Simulation summary

compound	space group	case	functional	remark	result	observed
TiVSi4	Amm2	(010) surface, 3.4 Å film	DFT (LDA)	-	work function 4.8 eV	-
GeSi4	R3m	neutral Si vacancy (site 3 of 8), 30-atom cell, Ge-rich	DFT (r2SCAN)	doubtful: it includes the strain energy of another functional's geometry	defect formation energy 3.4 eV	-
Sr$_2$TiTaO$_6$	P4/mmm	point defect Hf$_{\mathrm{Ti}}$, 1 of 4 replaced	DFT (r2SCAN)	-	electronic density of states near the Fermi level (within about 0.4 eV) 0.204 states/eV per atom	-
InGa$_2$Al$_2$As$_5$	R3m	(11$\bar{2}$0)-oriented surface, film 8.1 angstroms in thickness	DFT-PBEsol	-	CBM depth below vacuum 4.1 eV	-
SnSi$_5$	P3m1	point defect Co$_{\mathrm{Si}}$ (site 3 of 5), 1 of 20 replaced	DFT (LDA)	-	calculated energy separation between the highest filled and lowest empty states 0.000 eV	-
W$_2$MoGe$_2$Si$_4$	Imm2	(010)-oriented surface, film 4.9 angstroms in thickness	PET-OMAD-S (machine-learned potential)	-	surface energy per unit area 2.3 J m⁻²	-
Zn$_2$SeTe	R3m	point defect Bi$_{\mathrm{Se}}$, 25% Bi-doped	hybrid DFT (HSE06)	doubtful	total spin magnetic moment of the cell 0.000 Bohr magnetons; maximum site-projected spin moment 0.000 Bohr magnetons	-
α-copper indium selenide	-	(110)-oriented surface, film 6.1 angstroms in thickness	DFT-PBE	-	CBM depth below vacuum 4.5 eV	CuInSe2 (I-42d): electron affinity 4.58 eV
TiTaRu$_2$	P4/mmm	point defect Nb$_{\mathrm{Ti}}$, 1 of 8 replaced	DFT (LDA)	-	electronic density of states near the Fermi level (within about 0.4 eV) 1.052 states/eV per atom	-
Pb$_2$SSe	Pm	point defect As$_{\mathrm{Se}}$, 25% As-doped	DFT-PBE	-	lattice parameter a 4.313 Å; length of lattice vector b 4.302 Å; unit-cell parameter c 6.074 Å; average bond length at the dopant site (6 nearest neighbors) 2.998 Å; relative change in mean atomic volume -2.178 %	-
CdZn$_3$O$_4$	Cm	-	SevenNet-0 (machine-learned potential)	-	volume per atom 13 A^3/atom	-
In$_4$GaAs$_5$	R3m	-	DFT-PBEsol	-	arithmetic mean of the Voigt and Reuss shear moduli 27.91 GPa; aggregate Young's modulus Y (VRH) 72.04 GPa; elastic constant C$_{11}$ 98.87 GPa; elastic constant C$_{12}$ 38.81 GPa; elastic constant C$_{13}$ 32.88 GPa; elastic constant C$_{33}$ 109.4 GPa	-
RuPtNi$_4$Si$_6$	I$\bar{4}$2m	-	PET-OMat-S (machine-learned potential)	-	frequency of the highest optical mode at Γ in the computed cell 421.7 cm⁻¹	-
W$_2$MoGeSi$_5$	I4mm	neutral point defect V$_{\mathrm{Si}}$ (site 2 of 5), vs. pure elements, 36 atoms/cell	DFT-PBE	doubtful: it includes the strain energy of another functional's geometry	defect formation energy 1.6 eV	-
AlPb$_2$VO$_6$	Amm2	neutral point defect Pb$_{\mathrm{Al}}$, cell size N$_{atoms}$ = 40	DFT (LDA)	doubtful: the moment doesn't fit the electron count, so bands are partly filled on this k-mesh	total spin magnetic moment of the cell 0.702 Bohr magnetons; maximum site-projected spin moment 0.167 Bohr magnetons	-
Y$_2$ScGaN$_4$	R$\bar{3}$m	point defect Ca$_{\mathrm{Y}}$, 12.5% Ca-doped	DFT (r2SCAN)	-	lattice parameter a 3.306 Å; unit-cell parameter c 31.70 Å; average bond length at the dopant site (6 nearest neighbors) 2.429 Å; relative change in mean atomic volume -0.047 %	-